Computed values

[r2SCAN] pyrite-type tin dioxide: magnetization M = 0.00 Bohr magnetons per atom
[r2SCAN] Ta2NbN5 (C2/m): magnetization M = 0.00 Bohr magnetons per atom
[optB86b-vdW] N1 Ta1 W1 (No. 129): magnetization M = 0.00 Bohr magnetons per atom
[r²SCAN+rVV10] Sr2Pb2BrCl7 (Pm): magnetization M = 0.00 Bohr magnetons per atom